Calculated properties

(010) PbCd2ZnSe4 surface (Cm), 4.2 Å film by HSEsol -> EA 2.83 eV
H2Cd2O3 (P-3m1), 2D form, 1 layer by r2SCAN+D3(BJ) -> EA 2.41 eV
(100) CsNaTe surface (P4/nmm), 7.9 Å film by HSE06 -> EA 1.96 eV
(100) Rb2CaBr4 surface (C2/m), 12.2 Å film by PBEsol -> EA 1.69 eV
PtS2Cl2 (C2/m), sheet, 3 layers by r2SCAN+D3(BJ) -> EA 6.19 eV
(010) Ge3Se2Te surface (P2_1/m), 4.0 Å film by LDA -> EA 3.92 eV
BeGeN2, film, in (110) orientation,, about 7 Å thick (on the ordered crystal's own axes), with Ca for the outermost Be by PBEsol -> EA 1.86 eV
(100) Cs2MoOBr5 surface (I4mm), 3.7 Å film by r2SCAN+D3(BJ) -> EA 4.19 eV